First-principles data

Crystal  Symmetry  System  Theory  Remark  Activation energy of diffusion with equilibrium vacancies (W-rich) [eV]  Activation energy of diffusion with equilibrium vacancies (Si-rich) [eV]
WSi2  I4/mmm  La diffusing by the vacancy mechanism, replacing silicon, paired with a vacancy on the Si sublattice, rich limits from elemental solids or vacancy formation energy falling to zero, secondary compounds ignored  RPBE on r2SCAN geometries  the same calculation in r2SCAN missed its lab check; may not be converged with the cell's size; an upper bound; diffusion in real samples may be far faster  0.91  1.36